{"formula": "triclinic NaLiCuOF2", "sg": "P1, triclinic", "xc": "DFT-r2SCAN", "ΔHf [eV per atom]": -2.2}
{"formula": "Be3PN", "sg": "R3c", "xc": "DFT-r2SCAN", "calculated electronic band gap [eV]": 1.0}
{"formula": "monoclinic Fe6Pd", "sg": "C2/m, monoclinic", "xc": "DFT-r2SCAN", "ΔHf [eV per atom]": 0.0}
{"formula": "orthorhombic LiCoO2", "sg": "Pna2_1, orthorhombic", "xc": "r2SCAN+U fit to orders, Monte Carlo", "antiferromagnetic ordering temperature T_N by total-energy mapping [K]": 325}
{"formula": "orthorhombic ScIrS3", "sg": "Pnma, orthorhombic", "xc": "r2SCAN+rVV10", "ΔHf [eV per atom]": -1.2}
{"formula": "monoclinic Ag2AlO(BO3)", "sg": "P2_1/c, monoclinic", "xc": "DFT-r2SCAN", "volume per atom [Å^3/atom]": 13}
{"formula": "orthorhombic HfGe4", "sg": "Pmma, orthorhombic", "case": "spin-paired calculation", "xc": "r2SCAN+rVV10", "ΔHf [eV per atom]": -0.2}
{"formula": "orthorhombic KNO", "sg": "Imm2, orthorhombic", "xc": "DFT-HSE06", "calculated smallest direct band-gap energy Eg,dir [eV]": 1.44}
{"formula": "monoclinic SrSb2", "sg": "P2_1/m, monoclinic", "xc": "r2SCANh", "theoretical density [g/cm³]": 5.63, "energy relative to competing phases [meV/atom]": -1}
{"formula": "ScAlO3 perovskite", "sg": "Pnma", "case": "(001) surface", "xc": "DFT-r2SCAN", "ionization energy [eV]": 7.1}
{"formula": "orthorhombic NbMnSi", "sg": "Pnma, orthorhombic", "xc": "DFT-r2SCAN", "rigidity modulus [GPa]": 122, "Young's modulus E [GPa]": 301}
{"formula": "trigonal NiAlSb", "sg": "P3m1, trigonal", "xc": "r2SCAN+rVV10", "ΔHf [eV per atom]": -0.4}